DFT results

Q: What does DFT-PBEsol give for Zn₂Ir₃La (No. 191) (remark: without LO-TO splitting)?
A: The ω_max(Γ) is 286 cm⁻¹.

Q: What does PET-OMat-S (machine-learned potential) give for AlZnScO₄ (No. 74)?
A: The atomic volume is 11 A^3/atom.

Q: What does DFT-PBEsol give for AlGa₂InSb₄ (No. 82) (+3% uniaxial strain along [110], other dimensions held)?
A: The calculated band gap Eg is 0.0 eV.

Task: estimate the DFT (r2SCAN) result for IrMoV₂ (No. 123).
Answer: heat of formation -0.4 eV/atom